* BiAsSeTe2, sheet: GGA-PBE average nearest-neighbor distance 2.838 angstrom, vertical distance between the top and bottom atoms 7.100 angstrom, length of lattice vector a 4.153 angstrom, lattice constant b 7.254 angstrom, mean As-site bond distance (CN = 6) 2.918 angstrom
* monoclinic KBiTi2O6 (potassium bismuth titanium oxide) (space group C2/m, no. 12), at the lattice parameters of KBiZr2O6: GGA-PBE average nearest-neighbor distance 2.029 angstrom, mean Ti-site bond distance (CN = 5) 1.975 angstrom
* KLaZr2O6 (space group I-42m), +2.4% biaxial strain in the (001) plane, other dimensions held: r²SCAN average nearest-neighbor distance 2.229 angstrom, minimum first-shell distance around Zr 2.104 angstrom, largest Zr–ligand distance in the first coordination shell 2.143 angstrom
* monoclinic WMoSe2Te2 (space group Pm, no. 6), +2% axial strain along [100] at fixed cross-section: rev-vdW-DF2 average nearest-neighbor distance 2.650 angstrom, minimum first-shell distance around Se 2.539 angstrom, largest Se–ligand distance in the first coordination shell 2.709 angstrom